Computed values

Within r²SCAN, triclinic Zn3SnHg2S6 in P1, no. 1 is found to have a Debye temperature from elastic wave velocities of 156.3 K.
Within GGA-PBEsol, trigonal Cs2La2TeSe3 in P3m1, no. 156 is found to have a Debye temperature from elastic wave velocities of 183.1 K.
Within vdW-DF2, ZnY2GeN4 in I-42m is found to have a Debye temperature from elastic wave velocities of 343.5 K.
rhombohedral SrCaNI in R3m, no. 160 was studied in PET-OMat-S (machine-learned potential), where its Debye temperature from elastic wave velocities equals 280.6 K.
Within r²SCAN, orthorhombic PdPbS in Pca21, no. 29 is found to have a Debye temperature from elastic wave velocities of 235.6 K.
monoclinic PNO in Cc, no. 9 was studied in HSE06, where its Debye temperature from elastic wave velocities equals 656.7 K.
Within GGA-PBEsol, orthorhombic Ta2Nb2Ir5 in Immm, no. 71 is found to have a Debye temperature from elastic wave velocities of 336.2 K.
monoclinic Ba4RhAu in C2/m, no. 12 was studied in r²SCAN, where its Debye temperature from elastic wave velocities equals 93.66 K.
Within HSE06, tetragonal WRhNi2 in P4/mmm, no. 123 is found to have a Debye temperature from elastic wave velocities of 348.2 K.
Ti2InN in R-3m was studied in r²SCAN, where its Debye temperature from elastic wave velocities equals 487.0 K.
Sr3Al2In4 in C2/m was studied in r²SCAN, where its Debye temperature from elastic wave velocities equals 251.4 K.
orthorhombic CsHg2GaTe4 in I222, no. 23 (keeping the CsHg2InTe4 lattice) was studied in r²SCAN, where its Debye temperature from elastic wave velocities equals 100.4 K.